Calculated properties

* Fe3V(PO4)4 in Pm: r²SCAN+U shifted to the HSE06 gap calculated E_onset − Eg 0.11 eV, direct-transition absorption onset at α = 10 × 10⁴ cm⁻¹ 4.21 eV, direct absorption coefficient at 589 nm 0.00 per μm, theoretical maximum power conversion efficiency of a 0.5 μm thick solar cell from direct absorption 10.7 %
* C₁₀H₁₀Br₈N₂Sn in P1̄: r²SCAN+rVV10 second-order elastic constant C24 3.6 GPa, second-order elastic constant C25 1.2 GPa, second-order elastic constant C26 1.4 GPa, second-order elastic constant C34 -1.2 GPa, second-order elastic constant C35 -0.5 GPa, second-order elastic constant C36 0.2 GPa
* ZnIr₂Ni in C2/m: r2SCAN meta-GGA reflectivity for light of wavelength 450 nm 59 %, reflectivity for light of wavelength 550 nm 63 %, reflectivity for light of wavelength 633 nm 67 %, reflectivity for light of wavelength 650 nm 68 %
* Rh₂PdZnO₆ in Cmmm: r2SCAN meta-GGA n(O 2p) per atom summed over filled states 4.9, centre of gravity of the occupied O 2p states with respect to the Fermi energy -4.23 eV